{"compound": "MgZnO2", "space_group": "I41/amd", "system": "(001) surface, 10.6 Å film", "method": "DFT (PBEsol)", "E_vac − E_VBM [eV]": 4.53}
{"compound": "HfVS2TeSe", "system": "sheet", "method": "DFT (r2SCAN)", "average nearest-neighbor distance ⟨dNN⟩ [angstrom]": 2.521, "thickness between the outermost atoms [angstrom]": 3.852, "unit-cell edge length a [angstrom]": 7.153, "b [angstrom]": 12.38, "Te–neighbour distance averaged over the 3 closest atoms [angstrom]": 2.824, "Se–neighbour distance averaged over the 3 closest atoms [angstrom]": 2.615}
{"compound": "tetragonal Y2Ba2Ge2O", "space_group": "I4/mmm", "system": "point defect P(O), on 1 of 5 sublattice sites", "method": "hybrid DFT (HSE06)", "computed ε(lowest unoccupied) − ε(highest occupied) [eV]": 0.000}
{"compound": "orthorhombic Cr5V", "space_group": "Cmmm", "method": "MACE-MPA-0 (machine-learned potential)", "bulk modulus B0 [GPa]": 236}
{"compound": "orthorhombic Al2HgInNb8C4", "space_group": "Imm2", "method": "PET-OMat-S (machine-learned potential)", "GH [GPa]": 92.57, "modulus of elasticity (Hill average) [GPa]": 231.6, "frequency of the highest optical mode at Γ in the computed cell [cm-1]": 635.1, "enthalpy of mixing ΔH_mix from the P-6m2 end members Nb4HgAlC2 and Nb4InAlC2 [meV per atom]": -1.356, "Poisson's ratio (Hill)": 0.251, "vL (polycrystal) [km s⁻¹]": 5.975}
{"compound": "hexagonal In5Sr", "space_group": "P6/mmm", "system": "point defect Sr(In)^0 (14-fold site), strontium-rich, 36 atoms/cell", "method": "DFT (r2SCAN)", "remark": "doubtful", "defect formation energy [eV]": -1.65}
{"compound": "monoclinic strontium dioxide", "space_group": "C2/c", "system": "(0 1 0) surface plane, 5.7 Å slab", "method": "HISS", "E_vac − E_VBM [eV]": 4.08}
{"compound": "hexagonal PtNbGe", "space_group": "P-6m2", "system": "(11-20) surface plane, 6.5 Å slab", "method": "DFT (LDA)", "E_vac − EF [eV]": 4.85}
{"compound": "orthorhombic tellurium(IV) oxide", "space_group": "Ima2", "system": "point defect N(O) (site 2 of 3), on 1 of 32 sublattice sites", "method": "hybrid DFT (HSE06)", "remark": "doubtful: it includes the strain energy of another functional's geometry", "ΔE_sub [eV]": 4.65}
{"compound": "orthorhombic NiCr2CN", "space_group": "Cmc21", "method": "DFT (PBEsol)", "remark": "doubtful: the cell and its end members may not have kept one structure", "enthalpy of mixing ΔH_mix from the Cmcm end members Cr3CN and Ni3CN [meV per atom]": -21.60}
{"compound": "andalusite (Al2SiO5)", "system": "point defect Bi(Si), on 1 of 4 sublattice sites", "method": "AM05", "remark": "doubtful", "total spin magnetic moment of the cell [μ_B]": 0.500, "largest on-site spin moment [μ_B]": 0.117}
{"compound": "In2PdLa", "system": "slab cut parallel to the (001) plane, roughly 11 angstroms thick", "method": "v2-sregTM", "E_vac − EF [eV]": 3.94}
{"compound": "Ga8P7As", "space_group": "P1", "system": "neutral Ga vacancy (site 2 of 8), 32-atom cell", "method": "r²SCAN+D4", "remark": "doubtful: the moment doesn't fit the electron count, so bands are partly filled on this k-mesh", "total spin magnetic moment of the cell [μ_B]": 1.446, "largest on-site spin moment [μ_B]": 0.309}
{"compound": "Li2BaSrSb2", "space_group": "P-3m1", "system": "(11-20) surface, 12.1 Å film", "method": "DFT (r2SCAN)", "E_vac − E_VBM [eV]": 3.67}
{"compound": "ScRu4Sn6", "space_group": "I-42m", "system": "(001) surface, 4.9 Å film", "method": "DFT (r2SCAN)", "remark": "doubtful", "density of states within about 0.2 eV of the Fermi energy [states/eV per atom]": 0.914}
{"compound": "LaSbP2", "space_group": "Cm", "system": "(010) surface, 11.9 Å film", "method": "SevenNet-0 (machine-learned potential)", "remark": "doubtful: the cells may differ in a second way, such as a distortion that only some of them made, so their differences needn't come from the stated change", "surface energy σ [J/m²]": 0.70}